First-principles data

| crystal | space group | case | theory | remark | result |
|---|---|---|---|---|---|
| adsorbed AlCl2 on IrAl(110) (mixed Al/Ir termination, F precoverage 11.7 nm⁻²) | - | 1.02 nm² cell | optB88-vdW//rev-vdW-DF2 | the same calculation in rev-vdW-DF2 missed its lab check on clean surfaces; the surface itself rearranges; an adsorbed state may be short-lived; the layer has a lower arrangement that the search missed; may include a further rebuilding of the surface | energy of formation from Al(s), HCl(g) and H2(g) -5.15 eV |
| 2×2 adatom structure of clean Si(111) | - | band of the wag of AsH2 bonded to Si (one mode per cell) at the reacting site after the step AsH3(g) → AsH2* + H* (at an adatom and the nearest rest atom (bare Si and bare Si)), in-plane cell area of 1.5 nm² | r2SCAN+rVV10 | not checked against measurements; the product may have lower forms | infrared band strength per cell for out-of-plane polarisation 9.0 km/mol |
| bixbyite In2O3 | Ia-3 | Ga on In's site next to a vacancy of In, on the In site with 6 O neighbours at a mean 2.18 Å and the In site with 6 O neighbours at a mean 2.19 Å, net spin 1 μB at charge -2 and 0 μB at charge -3, in a metastable form at charge -2 | HISS | one charge is never the lowest (negative U); the host also self-traps holes; such barriers missed their lab check, and real ones can be far lower | Marcus barrier for valence-band hole capture by the -3 charge state 0.17 eV |
| GaMe3 adsorbed on α-quartz SiO2(10-10) with 7.6 vicinal silanols per nm² | - | associative (non-dissociative) adsorption at 0.76 nm⁻² | RPBE-D3//r2SCAN+rVV10 | the same calculation in r2SCAN+rVV10 missed its lab check | adsorbate binding energy E_b (more negative = stronger binding) -0.51 eV |
| 3C-gallium phosphide | - | nitrogen–vacancy complex (N_P–Va_P), in the q = -1 charge state | r²SCAN | such values missed their lab check, which had only other elements; one k-point can split like atoms by about 0.3 eV | initial-state P 2p core-level binding energy shift relative to the pristine crystal for an atom 3.1 Å from the defect center -0.20 eV; initial-state E_B(defective) − E_B(pristine) for P 2p, averaged over 2 atoms 3.3 Å from the defect center -0.41 eV; initial-state Ga 2p core-level binding energy shift relative to the pristine crystal for an atom 3.8 Å from the defect center 0.11 eV; initial-state Ga 2p core-level binding energy shift relative to the pristine crystal for an atom 3.9 Å from the defect center 0.03 eV; initial-state Ga 2p core-level binding energy shift relative to the pristine crystal for an atom 4.1 Å from the defect center -0.45 eV; initial-state P 2p core-level binding energy shift relative to the pristine crystal for an atom 4.2 Å from the defect center -0.25 eV |
| Ni2Si (dinickel silicide) | No. 62 | vacancy-mediated migration of copper, Ni-site species + V_Ni pair, cell setting b < a < c, chemical-potential range cut off by elemental precipitation or spontaneous vacancies, stability against other compounds not imposed | RPBE on r2SCAN geometries | the same calculation in r2SCAN missed its lab check; diffusion in real samples may be far faster | activation energy of diffusion with equilibrium vacancies, Ni-rich 2.11 eV; activation energy of diffusion with equilibrium vacancies, Si-rich 1.34 eV |
| gaseous V(NtBu)F3 | - | name: (tert-butylimido)trifluorovanadium | B2GP-PLYP-D3(BJ)//ωB97X-D3(BJ) | not checked against measurements; the double hybrid and the other functionals disagree; the ion is at best metastable | ionization energy (adiabatic) 11.32 eV |
| 4H-silicon carbide | - | substitutional niobium on the silicon site (Nb_Si), 4H structure, k site of the Si sublattice, defect charge -1, 2 unpaired spins | r²SCAN | rough, as its electronic state depends on the k-points | minimum principal value of the onsite force-constant tensor Φ_ii of the niobium atom 12.5 eV/Å²; intermediate principal value of the onsite force-constant tensor Φ_ii of the niobium atom 26.6 eV/Å²; on-site spring constant k_max of niobium in the direction of greatest stiffness 26.6 eV/Å² |
| monoclinic hafnium oxide | - | sulfur–tantalum complex (S_O–Ta_Hf), global-minimum configuration found for each charge state | HSE | the supercell may bias an open shell's anisotropy; not checked against measurements | (0/-1) charge transition level above the VBM at -1.5% hydrostatic volume change 4.936 eV; (0/-1) charge transition level above the VBM at +1.5% hydrostatic volume change 4.858 eV; Fermi level above E_V at which the stable charge state changes between 0 and -1, with -2% biaxial strain in the (001) plane 5.000 eV; Fermi level above E_V at which the stable charge state changes between 0 and -1, with +2% biaxial strain in the (001) plane 4.803 eV; CTL (0/-1) referenced to the valence band edge at -1% strain, uniaxial loading along [100] 4.937 eV; CTL (0/-1) referenced to the valence band edge at +1% strain, uniaxial loading along [100] 4.838 eV |
| Ga vacancy near the interface of coherently strained In0.5Ga0.5As on InP(001) | - | in In0.5Ga0.5As, 2.3 Å from interface 1, bonded to 4 As atoms | TASK | one site in one model; the same calculation in HSE06 missed its lab check | (-2/-3) charge transition level above the VBM of In0.5Ga0.5As 0.54 eV |
| a-InGaZnO4 surface at a coverage of 6.9 OH/nm² | - | band of the O-H stretch of OH bonded to two Zn (one mode per cell) at the reacting site after the step O-H* + O-SiH2(NEt2)* → (O)2SiH2* + HNEt2 (earlier: SiH2(NEt2)2 binds at O-H and loses NEt2 as HNEt2), in-plane cell area of 1.2 nm² | rev-vdW-DF2 | one small patch, and a learned potential made the glass; the product may have lower forms | bond length averaged over the stretching bonds 0.975 Å |
| the reaction Ir(CH2CHCH2)(CO)3* → Ir(CH2CHCH)(CO)3* + H* on Ir(100) | - | - | optB88-vdW//rev-vdW-DF2 | this method puts whole depositions too far uphill | reaction energy with each species adsorbed separately -0.38 eV |
| reaction CH3OH* → CH3* + OH* on Rh(211) precovered with 1.7 (MeCp) per nm² | - | in-plane cell area 1.78 nm² | harmonic transition-state theory on r2SCAN+rVV10//rev-vdW-DF2 | the same calculation in rev-vdW-DF2 missed its lab check on clean surfaces' barriers; the layer has a lower arrangement that the search missed; a lower path, on which other bonds change too, may exist; the slab's lower magnetic state isn't used | log10 k_f(200 °C) in s⁻¹ -3.9; log10 k_f(300 °C) in s⁻¹ -1.1; log10 k_f(400 °C) in s⁻¹ 1.0; lg(k_rev/s⁻¹) at 300 °C, site-normalised, unit coverages -11.6; log10 γ (reaction probability per gas-phase collision with the surface, no blocking by the layer, 300 °C) -9.2 |
| one adsorbed niobium atom at a step with a triangular microfacet (B type) on the (111) surface of gold | - | - | r2SCAN+rVV10 | this method missed its lab check on metal adatoms; probably depends on the cell's size; one such structure, met by chance | adsorption energy vs. the gas-phase atom in the incorporated or restructured geometry -5.821 eV |
| monoclinic-phase HfO2(010) between two Pt(111) electrodes | - | Hf atom (bonded to 5 O at 1.98 to 2.24 Å and 2 Pt at 3.03 to 3.06 Å; 3.6 Å from the defect's centre; 3.0 Å into the monoclinic HfO2(010) from the electrode's outer plane) at C on O's site (1.3 Å outside the electrode's outer plane) in a stack | PBEsol ΔSCF on r2SCAN geometries | atoms' shifts narrowly missed their lab check; one small model of the interface; atoms move off their sites; the frozen core made Hf's shifts 21% too large in test molecules | Hf 4f binding energy shift with respect to the same atom without the defect 0.16 eV; Hf 4f ΔBE, initial-state part (with defect minus without, same atom) 0.25 eV; Hf 4f chemical shift due to final-state effects, relative to the same atom in the defect-free system -0.09 eV |
| cyclo[CCCHCHCHCH]* on Si/Ti-terminated Ti5Si3(0001) | - | - | rev-vdW-DF2 | the program warned about an electronic state | Bader net charge Q_ads -1.57 e; ΔΦ upon adsorption (1 adsorbate per 1.44 nm²) -0.40 eV; highest adsorbate normal-mode frequency (harmonic approximation) 3101 cm⁻¹ |
| the reaction 2 NiCp(NO)(g) + 15/2 Al(CH3)2Cl(g) → Ni2Al3(s) + 2 AlCp(g) + 5/2 AlCl3(g) + 2 CO(g) + 3 H2(g) + N2(g) + 13 CH3(g) | - | - | rev-vdW-DF2 | this method missed its lab check, putting depositions too far uphill | reaction energy (electronic) 22.51 eV; thermodynamic driving force as ΔG of reaction at 200 °C, each gas at 1 bar 12.41 eV; thermodynamic driving force as ΔG of reaction at 300 °C, each gas at 1 bar 10.69 eV; thermodynamic driving force as ΔG of reaction at 400 °C, each gas at 1 bar 8.97 eV |
| amorphous indium zinc oxide with an atomic In:Zn ratio of 1:2 | - | O atom (bonded to 1 In and 4 Zn; to 1 In and 3 Zn without the defect; 3.79 Å from the defect) at an O vacancy holding one H (charge +1; as H on metal; the missing O was bonded to 3 In and 2 Zn; nearest metals Zn at 1.9 Å, In at 2.1 Å, In at 2.5 Å, In at 2.7 Å and Zn at 2.7 Å) | r²SCAN | not checked against measurements; a learned potential made the glass; without the cell's charged background, about 0.2 eV higher per unit of positive charge; with the core hole its sign may differ | O 1s XPS binding energy shift (initial-state approximation) referenced to the mean of all O sites in the defect-free film -0.38 eV; initial-state ΔBE(O 1s) vs. the same atom without the defect -0.45 eV |
| InP | F-43m | ordered alloy with B on 1 of 8 In sites, neutral In7BP8 cell of symmetry F-43m, in tension along [111], other stresses relaxed | r²SCAN | on a k-mesh that may miss the band edges | computed band gap at 0% tensile strain (highest occupied to lowest unoccupied level, zero if the solute adds carriers) 0.42 eV; computed band gap at 1% tensile strain (highest occupied to lowest unoccupied level, zero if the solute adds carriers) 0.38 eV; computed band gap at 2.5% tensile strain (highest occupied to lowest unoccupied level, zero if the solute adds carriers) 0.32 eV; computed band gap at 3.8% tensile strain (highest occupied to lowest unoccupied level, zero if the solute adds carriers) 0.27 eV; computed band gap at 4.4% tensile strain (highest occupied to lowest unoccupied level, zero if the solute adds carriers) 0.26 eV; computed band gap at 5% tensile strain (highest occupied to lowest unoccupied level, zero if the solute adds carriers) 0.26 eV |
| clean Si0.5Ge0.5(001)-(2×1), coherently strained to the Si lattice constant (−2.0%) | - | reaction S (adatom) + Si (top layer) → S (top layer) + Si (adatom) (an adatom's exchange into the top layer), A = 2.36 nm² per surface cell | r2SCAN+rVV10 | not checked against measurements; its electronic state is in doubt; one random arrangement of the alloy | activation energy E_a 1.69 eV; ΔE‡_rev 1.19 eV |
| N diffusion into the Si/Ti-terminated TiSi(210) surface | - | axes b < c < a, 1.0 N atoms/nm², from its most stable site up to 2.15 Å deep to that 2.15 to 4.3 Å deep | r2SCAN+rVV10 on rescaled rev-vdW-DF2 geometries | not checked against measurements | overall activation energy (no ZPE) 1.49 eV |
| reaction Al(hfac)(CH3)2* → Al(hfac)(CH3)* + CH3* on Al/Cu-terminated η2-CuAl(001) (axes b < c < a) | - | hfac: hexafluoroacetylacetonate | r2SCAN+rVV10//rev-vdW-DF2 | the same calculation in rev-vdW-DF2 missed its lab check | reaction barrier measured from the adsorbed reactant 0.59 eV; apparent activation energy relative to the gas-phase reactant -2.46 eV |
| gas-phase dissociative ionization e⁻ + MnCp(CO)(PF3) → MnCp(CO)⁺ + PF3 + 2 e⁻ | - | - | B2GP-PLYP-D3(BJ)//ωB97X-D3(BJ) | not checked against measurements; a ground state's spin is unsure; spin-contaminated | 0 K thermochemical threshold energy 7.40 eV |
| Si3Ge (P-4m2) doped with tin to 3.8×10²⁰ cm⁻³ (1.04% of the silicon sites) | - | ordered alloy, periodic array of neutral dopants, site beside 2 Si and 2 Ge, at the undoped r2SCAN lattice, a competing form, moved to the site beside 4 Si, site symmetry -42m | r²SCAN | not checked against measurements | ΔE relative to the preferred form with site symmetry mm2 0.09 eV; average bond length around Sn 2.530 Å; deviation of the tin position from the ideal site 0.00 Å |
| the reaction CCHCHC* → CHCHC* + C* on Pt(111) | - | - | RPBE//rev-vdW-DF2 | - | reaction barrier measured from the adsorbed reactant 1.85 eV |
| Al(CH3)Cl2 on the mixed aluminum/ruthenium-terminated RuAl (110) surface | - | - | rev-vdW-DF2 | this method missed its lab check on binding energies | Gibbs adsorption energy within the harmonic approximation at 200 °C and 10 Pa -0.81 eV; Gibbs adsorption energy within the harmonic approximation at 300 °C and 10 Pa -0.55 eV; Gibbs adsorption energy within the harmonic approximation at 400 °C and 10 Pa -0.29 eV |
| wurtzite aluminum nitride | - | magnesium–zinc complex (Mg_Al–Zn_Al), charge 0, spin 1, about Cs symmetry, nucleus: N with 3 Al at 1.92 to 1.93 Å and 1 Zn at 2.13 Å, 3.36 Å from the atom with the most spin | HSE | - | l = 1 component of the spin population in the atom's PAW sphere 0.392 electrons |
| sapphire (alumina) | - | zinc–vacancy complex (Zn_Al–Va_O), charge +2, spin 1/2, about C1 symmetry, nucleus: O with 4 Al at 1.86 to 1.98 Å, 5.9 Å from the atom with the most spin | r2SCAN on HSE06 geometries | - | ¹⁷O quadrupole coupling constant 2.22 MHz; net spin within the atom's Voronoi cell 0.033 electrons |
| alpha-gallium nitride | - | substitutional mercury on the gallium site (Hg_Ga), charge 0, spin 1/2, about Cs symmetry, nucleus: Ga with 4 N at 1.93 to 1.94 Å, 1.94 Å from the atom with the most spin, mean of 2 alike | HSE | - | C_Q(⁶⁹Ga) 11.6 MHz; quadrupolar asymmetry parameter η_Q 0.30; net spin within the atom's Voronoi cell -0.005 electrons; integrated s spin density inside the atomic PAW sphere -0.005 electrons; l = 1 component of the spin population in the atom's PAW sphere -0.009 electrons; integrated d spin density inside the atomic PAW sphere 0.008 electrons |
| gaseous PH2I | - | name: iodophosphine | binary-encounter-Bethe (BEB) theory on G0W0 levels//ωB97X-D3(BJ) | not checked against measurements | k_iz (Maxwellian, T_e = 2 eV) 5.2e-16 m³/s; k_iz (Maxwellian, T_e = 3 eV) 3.7e-15 m³/s; k_iz (Maxwellian, T_e = 5 eV) 2.1e-14 m³/s; k_iz (Maxwellian, T_e = 10 eV) 9.1e-14 m³/s |
| the reaction 2 CoSi2(s) + CoH(PF3)4(g) → 2 CoP2(s) + CoSi(s) + 3 SiF4(g) + 1/2 H2(g) | - | - | RPBE//rev-vdW-DF2 | this method missed its lab check, putting depositions too far uphill | reaction energy (electronic) -9.32 eV; thermodynamic driving force as ΔG of reaction at 200 °C, each gas at 1 bar -10.87 eV; thermodynamic driving force as ΔG of reaction at 300 °C, each gas at 1 bar -11.16 eV; thermodynamic driving force as ΔG of reaction at 400 °C, each gas at 1 bar -11.44 eV |
| gaseous Co(C10H16)(C5Me5) (C10H16 has SMILES CC1=C(C)C(C)C(C)=C1C) | - | from the crystal with space group Pbca, 8 formula units per primitive cell, hypothetical packing copied from the Rh analogue | rev-vdW-DF2 | - | net dipole moment 0.68 D; mean Co–C bond distance 2.034 Å |